Q: What does r2SCAN+rVV10 give for a (125) slab of HfTa4As5 in I41?
A: The surface energy is 2.14 J/m^2.